DFT results

Q: What does DFT (r2SCAN) give for orthorhombic MnFe3In2 (space group Cmmm)?
A: The mean energy for a set of vacant lattice sites is 0.67 eV.